Crystal; Space group; Case; Functional; Remark; Result
4H-SiC; -; vanadium substitutional on Si complexed with a F substitutional on C, 4H polytype, charge 0, spin 1, on the hexagonal site of Si and the quasi-cubic site of C, about Cs symmetry, nucleus: Si with 4 C at 1.85 to 1.91 Å, 3.09 Å from the atom with the most spin, mean of 2 alike; r2SCAN on HSE06 geometries; -; net spin on the atom (in its Voronoi cell) 0.015 electrons
C; Fd-3m; Be on C's site next to S on C's site, charge -1, spin 1/2, about Cs symmetry, nucleus: C with 3 C at 1.50 to 1.54 Å and 1 S at 1.78 Å, 1.78 Å from the atom with the most spin; r2SCAN on HSE06 geometries; -; net spin on the atom (in its Voronoi cell) 0.088 electrons
diamond cubic Si; Fd-3m; Bi on Si's site next to Te on Si's site, charge 0, spin 1/2, about C3v symmetry, nucleus: Si with 4 Si at 2.34 to 2.36 Å, 5.74 Å from the atom with the most spin, mean of 3 alike; PBEsol on HSE06 geometries; probably depends on the cell's size; net spin on the atom (in its Voronoi cell) 0.005 electrons
zinc-blende InP; -; Au(In), charge +1, spin 3/2, about Td symmetry, nucleus: Au with 4 P at 2.45 to 2.46 Å, part of the defect and with the most spin; PBEsol on HSE06 geometries; "the ground state is unsure; a mean over unlike nuclei or directions; not a gapped ground state in this method"; net spin on the atom (in its Voronoi cell) 0.386 electrons
bixbyite In2O3; -; nearest-neighbor Zn(In)–Sn(In) pair, charge +1, spin 1/2, on the In site with 6 O at a mean 2.19 Å and the In site with 6 O at a mean 2.19 Å, about C1 symmetry, nucleus: Zn with 4 O at 2.01 to 2.15 Å, part of the defect, 2.63 Å from the atom with the most spin; PBEsol on HSE06 geometries; a lower, rearranged state exists; net spin on the atom (in its Voronoi cell) 0.019 electrons
low quartz (SiO2); -; nearest-neighbor K(i)–C(Si) pair, charge 0, spin 1/2, about C1 symmetry, nucleus: C with 3 O at 1.31 to 1.38 Å and 1 K at 3.04 Å, part of the defect and with the most spin; r2SCAN on HSE06 geometries; -; net spin on the atom (in its Voronoi cell) 0.671 electrons
monoclinic HfO2; P21/c; In on Hf's site next to Nb on Hf's site, charge -1, spin 1/2, about C1 symmetry, nucleus: Hf with 7 O at 2.04 to 2.24 Å, 4.05 Å from the atom with the most spin; HSE06; -; "net spin on the atom (in its Voronoi cell) 0.003 electrons; net d spin on the atom (in its PAW sphere) 0.003 electrons"
zinc-blende GaP; F-43m; N on P's site next to interstitial H, charge 0, spin 1/2, about C3v symmetry, nucleus: Ga with 4 P at 2.35 to 2.36 Å, 3.7 Å from the atom with the most spin, mean of 3 alike; DD-PBE0 on HSE06 geometries; -; net spin on the atom (in its Voronoi cell) 0.024 electrons
anatase TiO2; I41/amd, No. 141; Co(Ti), charge -2, spin 3/2, about C2 symmetry, nucleus: Ti with 6 O at 1.83 to 2.00 Å, 3.76 Å from the atom with the most spin, mean of 2 alike; DD-PBE0 on HSE06 geometries; -; net spin on the atom (in its Voronoi cell) 0.017 electrons
wurtzite AlN; -; Os(Al), charge -1, spin 1, about C3v symmetry, nucleus: Os with 4 N at 2.11 to 2.17 Å, part of the defect and with the most spin; HSE06; -; "net spin on the atom (in its Voronoi cell) 1.337 electrons; net s spin on the atom (in its PAW sphere) 0.067 electrons; net p spin on the atom (in its PAW sphere) 0.031 electrons; net d spin on the atom (in its PAW sphere) 1.109 electrons; net f spin on the atom (in its PAW sphere) -0.004 electrons"
cassiterite (SnO2); -; Au(Sn), charge 0, spin 1/2, about C2h symmetry, nucleus: Sn with 6 O at 2.01 to 2.07 Å, 3.22 Å from the atom with the most spin, mean of 2 alike; HSE06; -; "net spin on the atom (in its Voronoi cell) 0.001 electrons; net s spin on the atom (in its PAW sphere) -0.003 electrons; net p spin on the atom (in its PAW sphere) 0.002 electrons; net d spin on the atom (in its PAW sphere) 0.001 electrons"
alpha-Ge; -; Ag(Ge), at the measured lattice, charge -2, spin 1/2, about Cs symmetry, nucleus: Ge with 4 Ge at 2.45 to 2.46 Å, 6.09 Å from the atom with the most spin, mean of 2 alike; DD-PBE0 on HSE06 geometries; "probably depends on the cell's size; sensitive to the k-mesh"; net spin on the atom (in its Voronoi cell) 0.033 electrons
sapphire (Al2O3); -; nearest-neighbor O(i)–La(Al) pair, charge +2, spin 1, about C1 symmetry, nucleus: La with 11 O at 2.11 to 3.06 Å, part of the defect, 4.18 Å from the atom with the most spin; DD-PBE0 on HSE06 geometries; -; net spin on the atom (in its Voronoi cell) 0.018 electrons
zircon-type HfSiO4; -; nearest-neighbor Y(Hf)–P(Si) pair, charge -1, spin 1/2, about C1 symmetry, nucleus: Si with 4 O at 1.62 to 1.63 Å, 5.47 Å from the atom with the most spin; PBEsol on HSE06 geometries; this charge is never the stable one; net spin on the atom (in its Voronoi cell) 0.001 electrons
beta-Ga2O3; C2/m; Hg on Ga's site, charge +1, spin 1, on the Ga site with 6 O at a mean 2.00 Å, about Cs symmetry, nucleus: Hg with 6 O at 2.09 to 2.20 Å, part of the defect and with the most spin; DD-PBE0 on HSE06 geometries; -; net spin on the atom (in its Voronoi cell) 0.413 electrons
monoclinic ZrO2; -; nearest-neighbor Nb(Zr)–F(O) pair, charge +1, spin 1/2, on the O site with 3 Zr at a mean 2.09 Å, about C1 symmetry, nucleus: Zr with 7 O at 2.05 to 2.29 Å, 3.37 Å from the atom with the most spin; r2SCAN on HSE06 geometries; -; net spin on the atom (in its Voronoi cell) 0.002 electrons
zircon-type ZrSiO4; -; nearest-neighbor V(O)–N(O) pair, charge 0, spin 1/2, about Cs symmetry, nucleus: Si with 2 O at 1.63 Å and 1 N at 1.64 Å, with the most spin; DD-PBE0 on HSE06 geometries; this charge is never the stable one; net spin on the atom (in its Voronoi cell) 0.452 electrons
cubic Y2O3; Ia-3; N on O's site next to N on O's site, charge -1, spin 1/2, about C2 symmetry, nucleus: Y with 5 O at 2.25 to 2.35 Å and 1 N at 2.35 Å, 2.35 Å from the atom with the most spin, mean of 2 alike; DD-PBE0 on HSE06 geometries; this charge is never the stable one; net spin on the atom (in its Voronoi cell) 0.027 electrons
beta-Si3N4; -; Ag(i), charge 0, spin 1/2, about C3h symmetry, nucleus: Ag with 9 N at 2.53 to 2.86 Å and 3 Si at 2.71 Å, part of the defect and with the most spin; PBEsol on HSE06 geometries; -; net spin on the atom (in its Voronoi cell) 0.389 electrons
A-La2O3; -; nearest-neighbor O(i)–Hf(La) pair, charge +2, spin 1/2, about C1 symmetry, nucleus: La with 7 O at 2.35 to 2.75 Å, 2.75 Å from the atom with the most spin; r2SCAN on HSE06 geometries; -; net spin on the atom (in its Voronoi cell) -0.008 electrons
cubic GaAs; -; Mn(Ga), charge 0, spin 2, about C3v symmetry, nucleus: Mn with 4 As at 2.50 to 2.52 Å, part of the defect and with the most spin; DD-PBE0 on HSE06 geometries; -; net spin on the atom (in its Voronoi cell) 4.388 electrons
hexagonal GaN; -; nearest-neighbor Mn(Ga)–Cd(Ga) pair, charge +1, spin 1, about Cs symmetry, nucleus: Cd with 4 N at 2.15 to 2.28 Å, part of the defect, 3.24 Å from the atom with the most spin; DD-PBE0 on HSE06 geometries; -; net spin on the atom (in its Voronoi cell) 0.005 electrons
zinc-blende Si0.5Ge0.5; -; Mn(Si), an ordered alloy, charge 0, spin 3/2, about C3v symmetry, nucleus: Si with 4 Ge at 2.40 Å, 7.84 Å from the atom with the most spin, mean of 6 alike; PBEsol on HSE06 geometries; "may be spin-contaminated; sensitive to the k-mesh"; net spin on the atom (in its Voronoi cell) -0.009 electrons
α-quartz GeO2; P3121, No. 152; Hf(Ge), charge +1, spin 1/2, about C1 symmetry, nucleus: Hf with 4 O at 1.90 to 2.11 Å, part of the defect, 2.11 Å from the atom with the most spin; HSE06; -; "net spin on the atom (in its Voronoi cell) -0.020 electrons; net s spin on the atom (in its PAW sphere) -0.001 electrons; net p spin on the atom (in its PAW sphere) -0.001 electrons; net d spin on the atom (in its PAW sphere) -0.021 electrons"